clean Si(100)-p(2×2) with buckled dimers, recoil ejection of Si from the surface, kick 50° from the outward normal at a random open azimuth to the Si atom, which has 3 Si-Si bonds to the surface and is outermost, 1.18 nm² cell at 0 K / r2SCAN+rVV10 on r2SCAN geometries (remark: the same calculation in r2SCAN missed its lab check on differences between elements' cohesive energies) / frozen-atom removal energy (to take neutral Si far away with every atom frozen): 6.47 eV